Simulation summary

When the etch reaction MgF2(s) + HBr(g) → MgFBr(g) + HF(g) of MgF$_{2}$(s) [P42/mnm] is calculated with rev-vdW-DF2//r2SCAN+rVV10 (remark: only r2SCAN+rVV10 has a lab check's verdict), the total reaction energy per atom removed is 3.60 eV.
We ran r2SCAN meta-GGA on a free-standing 3.05 nm thick (110) film of Nb [Im-3m] (13 atomic layers, 300 K, current along [1-1-1], by projection on atomic spheres) and found that its fraction of the ballistic conductance carried by layer 7 from the top is 8.1 %.
When the aqueous half-reaction [Co(NH3)3(H2O)3]³⁺ + e⁻ ⇌ [Co(NH3)3(H2O)3]²⁺ is calculated with ωB97M-V/SMD//B3LYP-D4 with 12 explicit outer waters (remark: the method's mean absolute error on like measurements is 0.19 V; a species may have a lower form), the standard-state reduction potential referenced to SHE is 1.08 V.
When the gas-phase abstraction SiF4 + CH3 → SiF3 + CH3F is calculated with transition-state theory with Eckart tunneling on PBE0-D3(BJ)//ωB97X-D3(BJ), the log10(k$_{∞}$/cm³ molecule⁻¹ s⁻¹) at 100 °C is -47.6, the log10(k$_{∞}$/cm³ molecule⁻¹ s⁻¹) at 200 °C is -40.1, the log10(k$_{∞}$/cm³ molecule⁻¹ s⁻¹) at 300 °C is -35.2 and the log10(k$_{∞}$/cm³ molecule⁻¹ s⁻¹) at 400 °C is -31.7.
When the gas-phase dissociation CuCp(NCMe) → CuCp + MeCN (NCMe: acetonitrile) is calculated with PBE0-D3(BJ)//ωB97X-D3(BJ) (remark: not checked against measurements), the bond strength (BDE, 0 K) is 1.57 eV.
We ran LAK on r2SCAN geometries on a Ga atom (neighbours O at 1.86, 1.93, 1.96 and 2.06 Å; H at 1.76 and 2.15 Å; nearest metal Zn at 2.86 Å; 1.76 Å from the defect) at an O vacancy holding two H (charge 0; as two H on metals; the missing O was bonded to 2 In and 1 Ga; nearest metals In at 1.8 Å, Ga at 1.8 Å, In at 2.3 Å, Ga at 3.1 Å and Ga at 3.2 Å) in amorphous phase of In-Ga-Zn-O with 1:3:2 cation stoichiometry (remark: such values missed their lab check; a learned potential made the glass) and found that its gallium-71 quadrupolar coupling C_Q is -8.1 MHz and its quadrupolar asymmetry parameter η$_{Q}$ is 0.50.
We ran HSE06 hybrid DFT on Sn replacing Hf (Sn$_{Hf}$) in m-HfO$_{2}$ (spin-polarized, total moment 1 μB at charge state +1 and 0 μB at charge state 0) (remark: the host itself traps this carrier about as well) and found that its ε(0/+) − E$_{v}$ is 0.18 eV and its E$_{c}$ − ε(0/+) is 5.54 eV.
We ran r2SCAN meta-GGA on a Zn atom (bonded to 3 O and 1 H; to 4 O without the defect; 1.92 Å from the defect) at an O vacancy holding two H (charge +2; as one H on metal and a hydroxyl; the missing O was bonded to 1 In, 1 Ga and 2 Zn; nearest metals Zn at 1.7 Å, Ga at 2.0 Å, Zn at 2.1 Å, In at 3.0 Å and Ga at 3.4 Å) in amorphous phase of In-Ga-Zn-O with 3:1:2 cation stoichiometry (remark: such values missed their lab check; a learned potential made the glass; includes a lasting rearrangement of the glass) and found that its ⁶⁷Zn quadrupole coupling constant (C_Q) is 26.5 MHz and its quadrupolar asymmetry parameter η$_{Q}$ is 0.55.